r2SCAN predicts that LiAl2 [I4/mmm] has a magnetization M of 0.0 μB per atom.